Task: estimate the DFT (PBEsol) result for PdAuAg6 (P4/mmm) (-3% uniaxial strain along [001]).
Answer: mean density of states in a window of roughly ±0.2 eV centred on EF 0.239 states/eV per atom, strain energy per atom 2.714 meV per atom and uniaxial stress (tension positive) -1.648 GPa

Task: estimate the DFT (PBE) result for Li2Fe2PAs (P4mm) (-2.25% uniaxial strain along [001], other dimensions held).
Answer: mean density of states in a window of roughly ±0.2 eV centred on EF 0.562 states/eV per atom